First-principles data

a-InGaZnO4 (cooling rate 3 K/ps), O atom (neighbours Zn at 2.08 Å (which has 4 O), Ga at 2.13 Å (4 O), In at 2.16 Å (6 O), In at 2.17 Å (5 O); 2.52 Å from the defect) at interstitial H (charge -1; as H on metal; nearest metals Ga at 1.6 Å, Zn at 1.8 Å, Zn at 2.5 Å, Ga at 2.6 Å and Zn at 2.7 Å) by HSE06 on r²SCAN geometries (remark: such values missed their lab check; a learned potential made the glass; usually not the lowest form at this charge) => oxygen-17 quadrupolar coupling C_Q 4.33 MHz, asymmetry parameter of the nuclear quadrupole interaction 0.78